Computed values

| Crystal | Symmetry | Case | Method | Result |
|---|---|---|---|---|
| hexagonal Ag₅Se | P-62m, hexagonal | (10-10) face, t_film = 17.5 Å | rMS-RPBEl | D(E) averaged from about 0.2 eV below to about 0.2 eV above E_F 0.262 states/eV per atom |
| cubic TiCo₂Ge | Fm-3m, cubic | (110) face, t_film = 6.1 Å | GGA-PBEsol | D(E) averaged from about 0.2 eV below to about 0.2 eV above E_F 0.699 states/eV per atom; spin polarization near the Fermi level -2.86 %; maximum local spin moment 0.298 μ_B |
| cubic ordered Mg₀.₂₅Cd₀.₇₅Se | P-43m, cubic | - | HSE | volume 28.3 Å^3/atom |
| tetragonal Ca₂Mg₃La | P4/mmm, tetragonal | Sr_La defect, on 1 of 4 sublattice sites | OFR2 | D(E) averaged from about 0.4 eV below to about 0.4 eV above E_F 0.920 states/eV per atom |